Relaxed structures from a DFT study of these cases:
- C on O's site with added H near the interface of amorphous HfO2 on amorphous InGaZnO4
- C on O's site near the interface of amorphous HfO2 on amorphous InGaZnO4

They can include metastable forms and reference structures, such as a clean host or a free molecule. Learned potentials proposed many of the starting structures, and made any amorphous part.

A periodic cell (CGa20HHf40In20O159Zn20, charge +3), relaxed in r2SCAN:
261
Lattice="11 0 0 0 11 0 0 0 26.3517" pbc="T T T"
O 7.872 1.026 0.088
O 6.047 8.417 0.105
In 1.717 9.332 0.239
O 4.399 5.705 0.44
O 5.178 0.146 0.497
Ga 0.886 4.366 0.707
O 3.438 8.3 0.681
O 10.365 5.587 0.85
In 9.533 2.145 0.858
Zn 5.215 2.076 1.017
O 0.2 7.965 1.164
O 7.2 5.459 1.625
Zn 6.998 7.518 1.578
O 7.603 9.75 1.558
In 4.908 9.595 1.819
In 1.928 1.079 1.891
In 9.696 9.549 1.884
O 0.779 10.28 1.928
O 0.801 2.885 1.999
O 1.845 5.406 1.996
Zn 7.268 0.605 2.068
In 3.628 6.641 2.133
O 3.651 2.263 2.243
Ga 8.998 5.48 2.182
O 6.566 2.443 2.43
O 8.791 7.468 2.377
Ga 0.667 6.799 2.527
O 9.315 0.735 2.552
O 9.175 3.599 2.611
O 5.346 7.747 2.756
O 3.297 10.543 2.811
Zn 6.198 4.303 2.878
Zn 2.881 3.854 2.965
O 2.01 7.847 3.206
O 5.881 10.871 3.44
O 4.493 4.952 3.518
Ga 1.795 9.687 3.515
O 10.45 5.87 3.594
Zn 4.354 1.077 3.705
In 0.038 3.799 3.737
Zn 8.023 2.465 3.882
O 1.27 0.709 4.071
O 10.316 9.238 4.184
O 7.511 5.785 4.371
In 10.202 0.485 4.485
In 9.012 7.471 4.537
O 1.862 4.187 4.709
In 5.779 7.073 4.667
Ga 6.845 10.347 4.893
O 7.221 8.581 5.008
O 6.696 3.178 5.142
O 3.708 6.893 5.104
O 8.162 0.699 5.167
O 10.098 2.626 5.157
O 3.767 1.928 5.374
O 2.191 9.584 5.406
In 3.701 4.823 5.559
Ga 7.234 4.729 5.892
H 0.904 4.614 6.043
Zn 0.216 9.066 5.972
In 2.091 0.798 6.075
Ga 3.19 8.259 6.124
Zn 5.419 2.15 6.233
O 5.988 0.142 6.371
O 5.7 5.634 6.397
O 0.035 10.931 6.393
O 0.269 4.714 6.83
Ga 9.647 6.157 6.772
Ga 10.52 2.933 6.918
O 4.806 8.623 6.911
Ga 7.753 0.945 7.066
O 8.559 4.683 7.203
C 0.731 7.722 7.332
O 2.001 7.49 7.472
O 1.022 2.029 7.58
O 3.251 4.586 7.552
O 8.473 10.348 7.646
Zn 5.746 7.092 7.71
Ga 4.992 10.278 7.673
O 3.255 10.934 7.738
O 6.571 2.243 7.843
O 9.247 2.013 7.906
O 10.998 6.939 8.051
Zn 1.66 5.456 8.246
In 10.345 0.167 8.343
O 7.376 7.342 8.683
O 0.77 9.675 8.997
Zn 2.007 2.467 9.128
In 7.91 3.573 9.051
Ga 4.312 4.678 9.129
O 4.574 6.633 9.225
O 5.944 10.613 9.206
In 7.831 9.262 9.314
Ga 2.497 10.263 9.3
Zn 5.646 1.666 9.534
O 3.909 2.866 9.573
O 6.142 4.602 9.669
O 9.618 4.278 10.041
O 2.484 5.562 10.007
O 3.776 9.168 10.029
O 9.483 10.47 10.171
O 2.07 0.725 10.293
In 6.39 6.614 10.496
Ga 3.307 7.34 10.51
O 9.67 7.793 10.528
O 7.484 2.143 10.593
Ga 0.049 9.003 10.585
Ga 9.713 5.963 10.748
O 1.213 3.082 10.864
O 1.615 7.925 11.119
O 6.657 8.809 11.06
Ga 5.162 10.06 11.057
O 5.04 1.007 11.316
Ga 1.791 4.732 11.511
In 3.271 2.072 11.572
O 8.075 6.031 11.641
In 8.422 0.578 11.683
Zn 0.819 0.588 11.782
O 0.111 5.434 11.919
O 4.618 6.781 11.893
Zn 6.344 2.662 12.128
In 10.302 3.404 12.101
O 3.356 4.069 12.233
O 0.339 9.767 12.3
O 10.198 1.404 12.456
In 8.578 7.97 12.614
O 4.522 9.687 12.773
O 8.537 9.946 12.922
Ga 4.461 5.284 12.965
Ga 1.166 8.134 12.97
O 2.237 1.075 13.113
O 7.127 1.296 13.215
O 5.993 4.206 13.198
Zn 5.511 8.231 13.448
O 2.082 6.498 13.472
O 10.482 7.441 13.525
Zn 7.639 5.412 13.604
O 0.937 3.637 13.692
O 9.381 4.442 13.829
O 7.056 7.27 13.781
Zn 10.059 10.311 13.902
Zn 3.207 10.378 13.919
Hf 0.222 5.58 14.194
O 1.928 8.825 14.595
Hf 1.252 1.917 14.75
O 4.26 5.496 14.807
Hf 6.828 0.9 15.092
O 0.132 0.05 15.239
Hf 2.986 7.134 15.31
O 4.701 8.178 15.281
O 5.114 2.185 15.369
Hf 5.561 4.136 15.517
O 2.641 0.184 15.577
O 7.302 5.011 15.581
O 8.336 10.686 15.576
O 10.525 2.483 15.714
O 7.937 2.307 15.937
O 1.603 5.704 15.865
O 10.108 5.869 15.892
O 5.405 10.69 15.976
O 2.475 2.679 16.111
Hf 9.084 4.084 16.117
Hf 9.563 0.903 16.558
Hf 1.297 9.849 16.659
Hf 4.062 1.102 16.806
Hf 5.814 8.844 16.838
O 7.494 7.854 16.988
O 2.362 8.045 17.11
O 10.717 8.269 17.07
Hf 0.457 6.407 17.402
O 5.419 4.319 17.452
O 10.917 4.213 17.573
Hf 1.81 3.48 17.839
O 10.748 10.736 17.785
O 8.329 4.58 17.933
O 4.997 7.291 17.875
O 2.634 10.683 18.029
O 5.722 1.37 18.085
Hf 6.778 6.019 18.192
Hf 9.016 8.659 18.181
O 9.303 1.917 18.311
O 8.109 10.429 18.408
O 3.454 2.358 18.452
O 2.109 5.341 18.597
O 5.227 9.738 18.647
O 0.992 2.15 19.016
Hf 3.566 8.451 19.057
Hf 5.284 3.182 19.219
Hf 9.841 3.683 19.264
O 10.541 6.164 19.264
O 8.093 7.17 19.29
Hf 9.745 0.38 19.654
O 1.63 7.873 19.695
Hf 6.302 0.205 19.759
Hf 2.562 0.858 19.826
O 5.873 5.285 19.775
O 10.014 9.089 19.917
O 6.887 2.459 20.199
Hf 1.339 5.884 20.409
O 4.591 1.229 20.457
O 8.63 4.701 20.491
O 2.997 9.922 20.546
O 0.6 0.167 20.644
O 0.379 4.138 20.745
O 4.253 7.551 20.664
O 9.701 2.168 20.788
O 4.211 3.796 20.828
O 8.124 0.08 20.855
Hf 9.236 6.573 20.945
Hf 0.758 9.147 21.102
O 2.308 2.047 21.493
O 5.994 9.898 21.494
Hf 4.69 5.681 21.615
Hf 7.584 3.519 21.773
O 0.125 7.055 21.753
Hf 0.4 2.318 21.873
O 7.97 7.802 21.892
O 2.536 5.928 22
O 6.534 5.182 22.31
Hf 4.186 9.216 22.281
Hf 4.167 2.325 22.374
Hf 7.908 9.757 22.398
O 2.1 8.682 22.607
O 10.101 9.568 22.568
O 8.956 5.554 22.846
O 4.011 0.206 22.866
O 6.199 2.409 22.911
O 5.097 7.39 23.099
O 4.164 4.29 23.233
O 8.752 2.862 23.297
O 0.594 0.848 23.452
O 0.437 3.434 23.538
Hf 1.553 6.956 23.475
Hf 7.264 6.706 23.57
O 8.521 0.104 24.024
O 7.277 8.744 24.129
O 3.303 2.119 24.351
Hf 9.712 4.406 24.376
Hf 10.411 10.436 24.377
O 3.963 9.256 24.518
O 6.129 0.283 24.582
Hf 7.332 1.967 24.594
O 0.105 6.026 24.598
O 2.958 6.34 24.726
Hf 4.137 0.229 24.898
O 5.904 5.844 24.889
O 0.618 8.634 24.898
Hf 1.222 2.065 25.001
Hf 4.012 4.342 25.195
O 8.516 6.343 25.241
Hf 4.596 7.42 25.307
O 8.271 3.57 25.651
O 5.595 3.082 25.75
Hf 7.291 10.004 25.791
O 10.821 0.792 25.939
O 10.773 3.323 25.936
Hf 10.168 7.276 25.866
O 9.316 9.255 25.939
O 2.269 3.7 26.022
O 2.384 0.385 26.143
Zn 6.854 4.79 26.212

A periodic cell (CGa20HHf40In20O159Zn20, charge +3), relaxed in r2SCAN:
261
Lattice="11 0 0 0 11 0 0 0 26.3517" pbc="T T T"
O 7.909 1.046 0.084
O 6.08 8.418 0.086
In 1.739 9.342 0.229
O 4.408 5.716 0.446
O 5.23 0.143 0.482
Ga 0.882 4.37 0.715
O 3.459 8.308 0.681
O 10.362 5.591 0.822
In 9.58 2.155 0.896
Zn 5.279 2.076 1.014
O 0.213 7.971 1.147
O 7.632 9.752 1.542
O 7.241 5.482 1.621
Zn 7.046 7.543 1.581
In 4.937 9.605 1.808
In 1.929 1.107 1.874
In 9.717 9.532 1.911
O 0.796 10.291 1.895
O 0.75 2.875 1.976
O 1.87 5.427 1.955
Zn 7.311 0.614 2.078
O 3.688 2.249 2.178
Ga 9.036 5.488 2.197
In 3.657 6.661 2.155
O 6.6 2.461 2.439
O 8.823 7.472 2.413
O 9.338 0.719 2.534
Ga 0.697 6.809 2.507
O 9.212 3.616 2.648
O 5.389 7.773 2.735
O 3.314 10.562 2.763
Zn 2.998 3.862 2.879
Zn 6.262 4.337 2.9
O 2.025 7.872 3.18
O 5.909 10.869 3.415
O 4.554 5.004 3.494
Ga 1.818 9.712 3.477
O 10.502 5.873 3.579
Zn 4.369 1.066 3.674
In 0.125 3.826 3.798
Zn 8.046 2.529 3.898
O 1.265 0.716 4.032
O 10.331 9.254 4.146
O 7.525 5.794 4.376
In 10.203 0.511 4.467
O 2.022 4.093 4.549
In 5.827 7.122 4.65
In 9.07 7.435 4.598
Ga 6.874 10.372 4.879
O 3.739 6.967 5.021
O 7.28 8.613 5.017
O 8.161 0.764 5.13
O 10.146 2.635 5.177
O 6.703 3.234 5.154
O 3.768 1.868 5.335
O 2.255 9.636 5.355
In 3.663 4.919 5.512
Ga 7.205 4.79 5.928
Zn 0.279 9.064 5.882
In 2.07 0.817 6.024
Ga 3.244 8.305 6.088
Zn 5.378 2.231 6.188
O 5.974 0.216 6.303
O 5.695 5.748 6.397
O 0.008 10.906 6.362
Ga 9.767 6 6.778
Ga 10.588 2.945 6.943
O 4.864 8.667 6.891
Ga 7.728 1.078 7.002
O 0.095 4.687 7.125
C 0.832 7.755 7.233
O 8.395 4.798 7.331
O 2.106 7.555 7.436
O 3.32 4.597 7.512
O 1.044 1.968 7.579
Ga 4.934 10.369 7.554
O 8.348 10.449 7.615
Zn 5.83 7.149 7.738
O 3.195 10.951 7.697
O 6.515 2.316 7.813
O 9.242 2.037 7.893
O 0.089 7.019 7.948
Zn 1.625 5.358 8.105
In 10.268 0.128 8.288
O 7.451 7.473 8.807
O 0.726 9.701 8.992
Zn 2.038 2.438 9.095
In 7.862 3.562 9.067
Ga 4.332 4.741 9.109
O 4.613 6.708 9.228
Ga 2.451 10.284 9.25
O 5.749 10.718 9.158
In 7.544 9.499 9.27
Zn 5.542 1.711 9.506
H 9.125 7.554 9.505
O 3.894 2.921 9.593
O 6.142 4.675 9.752
O 2.495 5.575 9.889
O 3.663 9.192 10.07
O 9.409 10.309 10.115
O 9.86 7.488 10.164
O 2.074 0.725 10.297
O 9.426 4.134 10.342
O 7.379 2.024 10.517
Ga 3.261 7.353 10.458
Ga 0.011 8.951 10.534
In 6.371 6.723 10.567
O 1.181 3.069 10.833
Ga 9.665 5.819 10.964
O 6.489 8.938 11.039
O 1.542 7.831 11.114
Ga 5.005 10.118 11.096
O 4.943 1.041 11.361
Ga 1.766 4.749 11.35
In 8.348 0.486 11.611
In 3.182 2.11 11.608
Zn 0.826 0.486 11.762
O 8.082 6.262 11.781
O 4.564 6.801 11.901
O 0.151 5.379 11.975
Zn 6.265 2.577 12.088
In 10.339 3.271 12.186
O 3.256 4.113 12.228
O 0.29 9.681 12.255
O 10.154 1.249 12.417
O 4.447 9.696 12.817
O 8.562 9.823 12.802
Ga 4.417 5.281 12.947
Ga 1.149 8.105 12.98
O 2.168 1.041 13.128
O 5.922 4.152 13.134
O 7.136 1.255 13.172
In 8.542 7.887 13.201
Zn 5.402 8.21 13.449
O 2.067 6.5 13.525
Zn 7.578 5.248 13.554
O 10.5 7.348 13.568
O 0.913 3.532 13.756
O 9.378 4.376 13.809
Zn 9.999 10.461 13.816
O 6.847 7.131 13.943
Zn 3.134 10.377 13.937
Hf 0.291 5.474 14.225
O 1.914 8.816 14.606
Hf 1.252 1.841 14.842
O 4.257 5.505 14.791
Hf 6.834 0.872 15.057
O 0.126 10.986 15.222
Hf 2.981 7.124 15.339
O 4.66 8.209 15.325
O 5.123 2.163 15.369
O 8.366 10.634 15.385
Hf 5.508 4.115 15.528
O 7.303 4.845 15.508
O 2.639 0.195 15.608
O 10.534 2.405 15.789
O 1.637 5.632 15.892
O 10.123 5.792 15.88
O 7.968 2.189 15.969
O 5.452 10.685 16.026
Hf 9.088 3.99 16.13
O 2.499 2.666 16.155
Hf 9.544 0.747 16.584
Hf 1.348 9.834 16.659
Hf 4.09 1.087 16.855
Hf 5.846 8.824 16.858
O 7.514 7.799 16.989
O 10.72 8.254 17.031
O 2.342 8.001 17.136
Hf 0.464 6.378 17.393
O 5.408 4.321 17.461
O 10.907 4.205 17.621
O 10.995 10.833 17.786
Hf 1.805 3.472 17.869
O 8.306 4.553 17.91
O 5.003 7.296 17.897
O 2.794 10.631 18.042
O 5.723 1.374 18.134
O 8.435 10.41 18.112
Hf 6.769 6.007 18.228
Hf 9.083 8.538 18.199
O 9.318 1.881 18.298
O 3.455 2.355 18.489
O 2.091 5.34 18.612
O 5.363 9.716 18.696
O 0.995 2.158 19.068
Hf 3.591 8.482 19.088
O 10.525 6.287 19.237
Hf 5.279 3.204 19.256
Hf 9.81 3.615 19.267
O 8.048 7.149 19.344
Hf 9.823 0.344 19.613
O 1.679 7.887 19.734
Hf 6.238 0.243 19.836
O 5.848 5.282 19.792
Hf 2.562 0.86 19.852
O 10.072 9.121 19.88
O 6.881 2.484 20.24
Hf 1.318 5.906 20.414
O 4.588 1.254 20.508
O 8.612 4.683 20.459
O 3.048 9.943 20.571
O 0.653 0.156 20.654
O 0.32 4.172 20.734
O 4.286 7.583 20.692
O 8.122 10.972 20.695
O 9.717 2.107 20.789
O 4.198 3.815 20.851
Hf 9.229 6.539 20.966
Hf 0.774 9.151 21.13
O 2.315 2.068 21.503
Hf 4.67 5.706 21.636
O 5.998 9.949 21.565
Hf 7.576 3.571 21.815
O 0.115 7.067 21.758
Hf 0.403 2.332 21.878
O 8.008 7.813 21.904
O 2.526 5.941 21.991
O 6.517 5.226 22.313
Hf 4.193 9.235 22.324
Hf 4.163 2.357 22.411
Hf 7.933 9.773 22.386
O 10.123 9.594 22.546
O 2.116 8.688 22.62
O 8.929 5.516 22.826
O 4 0.23 22.891
O 6.198 2.446 22.927
O 5.099 7.409 23.125
O 8.764 2.869 23.299
O 4.159 4.321 23.251
O 0.602 0.868 23.44
O 0.449 3.455 23.531
Hf 1.559 6.963 23.492
Hf 7.257 6.736 23.584
O 8.54 0.123 23.993
O 7.29 8.773 24.108
O 3.322 2.149 24.37
Hf 9.716 4.415 24.39
Hf 10.421 10.453 24.378
O 3.975 9.276 24.539
O 6.15 0.308 24.575
Hf 7.348 1.987 24.608
O 0.099 6.037 24.579
O 2.96 6.35 24.733
Hf 4.157 0.251 24.915
O 5.913 5.856 24.898
O 0.634 8.639 24.886
Hf 1.231 2.078 24.997
Hf 4.017 4.351 25.219
O 8.526 6.367 25.214
Hf 4.603 7.427 25.331
O 8.274 3.598 25.649
O 5.613 3.094 25.749
Hf 7.305 10.022 25.788
O 10.841 0.797 25.924
O 10.775 3.325 25.92
Hf 10.177 7.294 25.856
O 9.328 9.264 25.912
O 2.269 3.709 26.028
O 2.4 0.399 26.131
Zn 6.861 4.809 26.226

A periodic cell (CGa20HHf40In20O159Zn20, charge +3), relaxed in r2SCAN:
261
Lattice="11 0 0 0 11 0 0 0 26.3517" pbc="T T T"
O 7.885 0.996 0.089
O 6.068 8.368 0.103
In 1.774 9.309 0.223
O 4.558 5.547 0.35
O 5.213 0.093 0.469
Ga 0.938 4.326 0.716
O 3.458 8.202 0.666
In 9.53 2.155 0.865
O 10.451 5.605 0.931
Zn 5.291 2.033 0.999
O 0.276 7.967 1.162
O 7.245 5.472 1.633
Zn 7.071 7.549 1.614
O 7.632 9.706 1.555
In 1.935 1.077 1.841
In 4.89 9.557 1.79
O 1.944 5.425 1.937
In 9.723 9.533 1.911
O 0.792 10.276 1.889
O 0.829 2.885 2.011
In 3.785 6.489 1.964
Zn 7.296 0.576 2.077
O 3.708 2.187 2.19
Ga 9.024 5.455 2.233
O 6.622 2.458 2.399
Ga 0.638 6.691 2.43
O 8.86 7.454 2.44
O 9.329 0.716 2.543
O 9.214 3.584 2.654
O 5.338 7.726 2.733
O 3.266 10.479 2.791
Zn 3.002 3.775 2.936
Zn 6.255 4.317 2.936
O 1.915 7.843 3.279
O 5.886 10.842 3.409
O 4.523 5.018 3.502
O 10.506 5.83 3.625
Ga 1.692 9.787 3.556
Zn 4.32 0.987 3.7
In 0.108 3.784 3.814
Zn 8.017 2.488 3.9
H 2.455 7.458 4.043
O 1.259 0.704 4.054
O 10.379 9.278 4.165
O 7.462 5.807 4.366
In 10.183 0.519 4.501
O 2.008 4.06 4.565
In 9.04 7.426 4.622
In 5.721 7.137 4.664
Ga 6.849 10.357 4.884
O 7.231 8.591 4.977
O 6.624 3.221 5.105
O 3.514 7.008 5.064
O 8.139 0.743 5.153
O 10.133 2.628 5.207
O 3.761 1.8 5.365
O 2.174 9.591 5.415
In 3.589 4.921 5.56
Ga 7.124 4.778 5.884
Zn 0.185 9.07 5.991
In 2.069 0.781 6.095
Zn 5.389 2.15 6.212
O 5.573 5.729 6.322
Ga 3.147 8.32 6.272
O 5.995 0.14 6.36
O 0.012 10.938 6.391
Ga 9.686 6.036 6.84
O 4.838 8.617 6.874
Ga 10.571 2.98 6.97
Ga 7.747 0.978 7.07
O 0.047 4.739 7.149
O 8.322 4.791 7.263
C 0.698 7.775 7.385
O 3.225 4.595 7.55
O 1.023 1.983 7.619
O 1.975 7.541 7.575
O 8.461 10.375 7.646
Zn 5.743 7.087 7.733
Ga 5.01 10.278 7.662
O 3.246 10.853 7.726
O 6.531 2.253 7.827
O 9.227 2.05 7.899
O 10.93 7.068 8.111
Zn 1.546 5.349 8.225
In 10.326 0.208 8.347
O 7.337 7.371 8.724
In 7.87 3.602 9.041
O 0.75 9.734 9.021
Ga 4.26 4.696 9.141
Zn 2.003 2.459 9.153
O 4.542 6.648 9.22
O 5.934 10.613 9.203
In 7.817 9.287 9.324
Ga 2.494 10.262 9.319
Zn 5.63 1.672 9.533
O 3.892 2.872 9.586
O 6.091 4.614 9.702
O 2.449 5.543 9.978
O 3.765 9.161 10.04
O 9.533 4.285 10.124
O 9.455 10.495 10.178
O 2.107 0.732 10.312
In 6.356 6.63 10.517
Ga 3.265 7.335 10.489
O 7.457 2.155 10.578
O 9.637 7.821 10.562
Ga 0.026 9.018 10.582
Ga 9.677 5.987 10.781
O 1.166 3.063 10.871
O 1.583 7.923 11.107
O 6.648 8.842 11.093
Ga 5.142 10.065 11.067
O 5.042 0.999 11.313
Ga 1.756 4.716 11.483
In 3.291 2.072 11.595
In 8.391 0.596 11.685
O 8.039 6.078 11.678
Zn 0.809 0.642 11.756
O 0.097 5.445 11.924
O 4.585 6.79 11.891
Zn 6.372 2.729 12.113
In 10.254 3.419 12.112
O 3.322 4.075 12.233
O 0.357 9.797 12.286
O 10.18 1.41 12.465
In 8.548 8.018 12.631
O 4.482 9.697 12.777
Ga 4.421 5.298 12.965
Ga 1.154 8.144 12.962
O 8.532 9.993 12.963
O 2.217 1.096 13.122
O 7.117 1.347 13.213
O 5.975 4.241 13.205
Zn 5.485 8.249 13.444
O 2.075 6.519 13.471
O 10.469 7.461 13.518
Zn 7.616 5.468 13.635
O 0.903 3.651 13.701
O 9.348 4.468 13.839
O 7.041 7.324 13.825
Zn 10.117 10.354 13.839
Zn 3.174 10.391 13.923
Hf 0.211 5.599 14.189
O 1.897 8.837 14.604
Hf 1.225 1.934 14.752
O 4.242 5.5 14.81
Hf 6.802 0.915 15.085
O 0.102 0.06 15.253
Hf 2.974 7.143 15.305
O 4.683 8.188 15.277
O 5.086 2.192 15.359
Hf 5.551 4.142 15.503
O 2.609 0.192 15.583
O 7.281 5.052 15.618
O 8.265 10.689 15.643
O 10.485 2.485 15.698
O 7.905 2.33 15.928
O 1.595 5.71 15.851
O 10.105 5.875 15.897
O 5.372 10.693 15.947
O 2.453 2.689 16.11
Hf 9.077 4.092 16.102
Hf 9.531 0.905 16.557
Hf 1.272 9.839 16.655
Hf 4.049 1.096 16.788
Hf 5.821 8.854 16.815
O 7.503 7.865 16.98
O 2.352 8.035 17.109
O 10.719 8.259 17.069
O 5.402 4.309 17.437
Hf 0.468 6.402 17.398
O 10.934 4.2 17.558
O 5.007 7.291 17.847
O 10.692 10.705 17.785
Hf 1.821 3.471 17.852
O 8.343 4.566 17.933
O 2.607 10.659 18.028
O 5.728 1.356 18.06
Hf 6.798 6.016 18.146
Hf 9.02 8.669 18.173
O 9.3 1.907 18.318
O 3.457 2.333 18.445
O 8.078 10.42 18.461
O 2.131 5.338 18.585
O 5.219 9.736 18.623
O 0.989 2.129 19.014
Hf 3.572 8.438 19.028
Hf 5.304 3.163 19.185
Hf 9.86 3.681 19.251
O 10.567 6.132 19.263
O 8.122 7.149 19.258
Hf 6.328 0.187 19.74
Hf 9.748 0.376 19.663
O 5.898 5.278 19.739
O 1.64 7.858 19.688
Hf 2.568 0.834 19.815
O 10.021 9.057 19.925
O 6.903 2.429 20.17
O 4.601 1.206 20.438
Hf 1.374 5.871 20.404
O 8.659 4.69 20.491
O 3.006 9.902 20.538
O 0.602 0.151 20.643
O 4.27 7.535 20.635
O 0.416 4.12 20.732
O 9.701 2.176 20.797
O 4.233 3.779 20.788
O 8.144 0.087 20.885
Hf 9.268 6.568 20.917
Hf 0.772 9.126 21.103
O 2.327 2.028 21.482
O 6.017 9.875 21.473
Hf 4.745 5.66 21.57
Hf 7.625 3.465 21.746
O 0.161 7.035 21.751
Hf 0.42 2.311 21.86
O 7.998 7.796 21.866
O 2.577 5.904 21.992
Hf 4.208 9.192 22.245
Hf 4.2 2.296 22.328
O 6.593 5.156 22.268
Hf 7.927 9.743 22.399
O 2.129 8.654 22.602
O 10.124 9.545 22.575
O 4.029 0.181 22.845
O 9.026 5.562 22.837
O 6.23 2.37 22.883
O 5.123 7.366 23.06
O 4.216 4.261 23.18
O 8.764 2.865 23.317
O 0.612 0.832 23.44
O 0.457 3.419 23.533
Hf 7.348 6.672 23.54
Hf 1.601 6.921 23.468
O 8.548 0.076 24.031
O 7.304 8.703 24.129
O 3.336 2.113 24.324
Hf 9.729 4.405 24.388
Hf 10.436 10.422 24.377
O 4.011 9.228 24.503
O 6.161 0.249 24.558
Hf 7.342 1.956 24.599
O 0.167 6.001 24.622
O 3.018 6.297 24.725
O 5.998 5.821 24.821
Hf 4.171 0.209 24.866
O 0.655 8.618 24.893
Hf 1.229 2.057 24.981
Hf 4.039 4.248 25.13
O 8.599 6.3 25.236
Hf 4.678 7.38 25.215
O 5.637 3.008 25.695
O 8.29 3.556 25.682
Hf 7.311 9.974 25.788
O 10.841 0.805 25.931
O 10.794 3.335 25.942
Hf 10.227 7.273 25.865
O 9.348 9.226 25.941
O 2.306 3.651 26.016
O 2.416 0.351 26.112
Zn 6.85 4.786 26.231
